According to TM, Pb4CdSTe4 [R-3m, rhombohedral] (under uniaxial strain of +3% in the [1-100] direction) has a theoretical minimum direct band gap of 0.655 eV.